First-principles data

Pd$_4$Ni$_2$Ge$_3$ (#38)
functional: optB88-vdW
ΔE$_f$: -0.37 eV per atom

InBiC3N6 (R3c), Si at the Bi position, substitution level 1/4
functional: DFT-PBEsol
cell length a: 6.314 Å
unit cell dimension c: 28.68 Å
avg. dopant–NN distance (6 neighbors): 1.894 Å
volumetric strain based on volume per atom: -4.837 %

rock-salt HfN (Fm-3m), S substituting for N, 1 in 16
functional: WC
average DOS within approximately ±0.4 eV of the Fermi level: 0.299 states/eV per atom

Co2FeSi (Fm-3m), neutral Fe vacancy, 32-atom cell
functional: revPBE
M$_{tot}$ per cell: 36.96 Bohr magnetons
maximum local spin moment: 2.697 Bohr magnetons

FeNi$_2$O$_4$ (#227)
functional: DFT-PBEsol
remark: doubtful
atomic volume: 9.2 Å³/atom

ScInAlN$_3$ (#156)
functional: DFT-PBE
remark: doubtful: it includes the strain energy of another functional's geometry
ΔE$_f$: -0.82 eV per atom

B2O3 (R-3c), sheet, 3 layers
functional: r2SCAN+rVV10
electron effective mass: 0.58 m_e

MgZnO2 (Cmmm)
functional: DFT-PBE
calculated band gap: 1.99 eV
observed: Mg0.5Zn0.5O (alloy): band gap = 4.5 eV (film, metastable solid solution)